First-principles data

Formula	Symmetry	Case	Theory	Remark	Result
ZrGeTe	P4/nmm	(100) surface, 15.5 Å film	DFT (LDA)	-	vacuum work function 4.4 eV
WSSe	P-6m2	neutral W vacancy (next to 6 S), 24-atom cell	DFT-r2SCAN	doubtful: the moment doesn't fit the electron count, so bands are partly filled on this k-mesh	total spin moment per cell 1.876 μB; largest single-site spin moment (m_max) 0.164 μB